[hybrid DFT (HSE06)] V_O near the a-Y₂O₃/a-SiO₂ interface, at a depth of 5.3 Å in amorphous Y₂O₃ from interface 1, 3-fold coordinated by Y (remark: one site in one model; this method missed its lab check): thermodynamic transition level ε(+1/0) relative to the valence band maximum of amorphous Y₂O₃ = 4.07 eV, conduction band minimum of amorphous Y₂O₃ minus the (+1/0) charge transition level = 1.08 eV, thermodynamic transition level ε(+1/0) relative to the valence band maximum of amorphous SiO₂ = 5.69 eV, conduction band minimum of amorphous SiO₂ minus the (+1/0) charge transition level = 1.78 eV
[r²SCAN with semicore states] amorphous mixed oxide of indium, gallium and zinc in the atomic proportions 5:1:6, Zn atom (bonded to 4 O at 1.94 to 2.07 Å), pristine structure from quench run 7 (remark: such values missed their lab check; a learned potential made the glass): ⁶⁷Zn NMR quadrupolar coupling parameter C_Q = 28.1 MHz
[rev-vdW-DF2 with HSE06 band edges] ordered Ga₀.₈₇₅Al₀.₁₂₅As (space group F-43m), lithium in an interstitial position, ordered compound, μi set to the pure elements (remark: a lower state may be missing; not checked against measurements): formation energy (EF = Eg/2) = -0.36 eV, stable charge state q at midgap EF = 1 e
[DFT (r2SCAN)] Re (space group P63/mmc), free-standing 0.22 nm thick (0001) film, 1 atomic layer, 300 K, current along [1-100] (remark: not checked against measurements; the relaxation wasn't fully converged; magnetic here, unlike the bulk, perhaps spuriously): ballistic electrical conductance per unit transverse length = 9.04 G₀/nm, conductance per unit cross-section in the ballistic limit = 3.14 ×10¹⁵ S/m², specific ballistic conductance (G/A) divided by its bulk value = 2.82, bulk-normalized conductivity (CRTA, same τ as bulk) = 4.38, relative contribution of the majority spin channel to the total ballistic conductance = 47 %